Calculations on perovskite NaSbO₃ [Pnma] (relaxed from Pna2_1) with MACE-MPA-0 (machine-learned potential) yield an energy relative to the Pnma structure of 0.00 meV/atom.
Calculations on 4H-SiC [P6₃mc] with LDA yield a calculated smallest direct gap of 3.317 eV. As measured, SiC (cubic, F-43m) has a smallest direct gap of 6.0 eV (300 K).
With PBE, we obtain for KTiHf₂O₆ [Fm3̄m] a volume of 13.9 Å³/atom.
With PET-MAD-S 1.6+D3(BJ) (machine-learned potential), we obtain for Zn₆SeSTe₄ [C222] a volume of 25.4 Å³/atom.
With mBJ, we obtain for MgZnO₂ [Pmn2₁] (uniaxial strain ∥ [010]: +3%) a calculated band gap of 3.44 eV. Experiment gives Mg0.5Zn0.5O (alloy) a band gap of 4.5 eV (film).
With PBEsol, we obtain for a sheet of Mo3S5Te a mean distance to the nearest neighbour of 2.425 Å, a height between the outermost atoms of 3.492 Å, a lattice constant a of 5.520 Å and a mean distance from the Mo site to its 6 nearest neighbours of 2.444 Å.
With WC, we obtain for LuAlP₂ [P3m1] a formation energy of -0.69 eV/atom.
Calculations on MnFe₂Ni₉ [P4/mmm] with RPBE yield a magnetic moment of 1.22 μB/atom.
Calculations on Ru₂PdNiSi₈ [P2/m] with SCAN (remark: doubtful: it includes the strain energy of another functional's geometry) yield a formation energy of -0.32 eV/atom.
With r2SCAN, we obtain for SrIn₂ [P6/mmm] a density of states within about 0.2 eV of the Fermi level of 0.491 states/eV per atom, a shear modulus (Hill average) of 17.99 GPa, a Young's modulus (Hill average) of 44.30 GPa, an elastic constant C11 of 89.81 GPa, an elastic constant C12 of 22.39 GPa and an elastic constant C13 of 26.81 GPa.
Calculations on HgBe₄SSe₄ [Imm2] with PET-MAD-S 1.6 (machine-learned potential) yield a volume of 18.7 Å³/atom.
With PBE, we obtain for NaYZr₂O₆ [Amm2] (P = 6 GPa) a calculated smallest direct gap of 3.848 eV.